First-principles data

Mg5Ni (P4/mmm, no. 123) | OFR2 | heat of formation -0.03 eV atom⁻¹